Simulation summary

Compound & Space group & Functional & Result \\
\hline
Rh$_{2}$K$_{3}$O$_{6}$ & R-3 & hybrid DFT (HSE06) & calculated smallest direct gap 0.87 eV \\
NpNi$_{3}$Rb$_{2}$S$_{6}$ & Fmmm & DFT (r2SCAN) & calculated smallest direct gap 0.47 eV; calculated band gap in the presence of spin-orbit coupling 0.43 eV \\
HfNpLiS$_{4}$ & Imma & hybrid DFT (HSE06) & calculated smallest direct gap 0.60 eV \\
NbBiSr$_{2}$O$_{6}$ & P4mm & hybrid DFT (HSE06) & calculated smallest direct gap 3.39 eV; calculated band gap in the presence of spin-orbit coupling 2.47 eV; calculated spin-orbit-corrected direct band-gap energy 2.55 eV \\
TiAgCsO$_{3}$ & C2/c & hybrid DFT (HSE06) & calculated smallest direct gap 3.27 eV; calculated band gap in the presence of spin-orbit coupling 3.25 eV \\
C$_{15}$H$_{10}$N$_{2}$OS & P-1 & hybrid DFT (HSE06) & calculated smallest direct gap 3.07 eV; calculated band gap in the presence of spin-orbit coupling 3.07 eV \\
C$_{24}$H$_{26}$O$_{6}$S$_{2}$ & P-1 & r2SCAN+rVV10 & calculated smallest direct gap 3.10 eV \\
Y3SI7 & P3m1 & r2SCAN+rVV10 & calculated smallest direct gap 2.84 eV; calculated band gap in the presence of spin-orbit coupling 2.50 eV \\
Ra$_2$YO$_3$Cl & P4/nmm & hybrid DFT (HSE06) & calculated smallest direct gap 4.88 eV; calculated band gap in the presence of spin-orbit coupling 4.82 eV; calculated spin-orbit-corrected direct band-gap energy 4.84 eV \\
ZrCu$_{4}$Se$_{4}$ & I-42m & hybrid DFT (HSE06) & calculated smallest direct gap 2.54 eV; calculated band gap in the presence of spin-orbit coupling 2.51 eV \\
ZrAg$_{4}$Se$_{4}$ & I-42m & hybrid DFT (HSE06) & calculated smallest direct gap 2.39 eV; calculated band gap in the presence of spin-orbit coupling 1.91 eV \\
VK$_{3}$S$_{4}$ & Pnma & hybrid DFT (HSE06) & calculated smallest direct gap 2.60 eV; calculated band gap in the presence of spin-orbit coupling 2.60 eV \\